Calculated properties

| crystal | system | functional | remark | result |
|---|---|---|---|---|
| free-standing monolayer h-BN with a 13-atom hole (the three rings about one B) whose 9 rim atoms each carry one H | periodic model of the sheet, 92 atoms per cell | HSE06-D3(BJ) on r2SCAN+rVV10 geometries | - | computed gap between the filled and empty levels at Γ 5.57 eV |
| one Ar atom on free-standing monolayer 1H-WS2 with a vacancy of one W and three of its S neighbours (cut from the upper face) | at the transition state for passing through | HSE06-D3(BJ) on r2SCAN+rVV10 geometries | the defect has reconstructed, with an atom moved to another site | computed gap between the filled and empty levels at Γ (in a periodic sheet of 77 atoms) 1.12 eV |
| one P atom on suspended single-layer 1H-MoS2 with one upper-face S replaced by O | site reached on approach from above | r2SCAN+rVV10 | bonds of the sheet break open | computed gap between the filled and empty levels at Γ (in a periodic sheet of 81 atoms) 0.70 eV |